DFT results

Task: estimate the r2SCAN meta-GGA result for double perovskite Ba2MgUO6.
Answer: calculated direct band gap 2.32 eV

Q: What does HSE06 hybrid DFT give for Mg5SiSb2 in #166?
A: The calculated direct band gap is 1.62 eV.

Q: What does HSE06 hybrid DFT give for Ca2P2Se6 in P21/c?
A: The calculated direct band gap is 3.21 eV.

Task: estimate the r2SCAN meta-GGA result for Ba4SiB9N9F12 in #143.
Answer: calculated direct band gap 5.00 eV

Task: estimate the HSE06 hybrid DFT result for Ga4SnTeSe3 in #205.
Answer: calculated direct band gap 1.98 eV

Q: What does HSE06 hybrid DFT give for AgNbCl6 in #149?
A: The calculated direct band gap is 2.33 eV.

Task: estimate the HSE06 hybrid DFT result for Ba2Ti2SiO8 in #8.
Answer: calculated direct band gap 5.64 eV

Q: What does r2SCAN meta-GGA give for Na2SiO3 in #36?
A: The calculated direct band gap is 4.93 eV.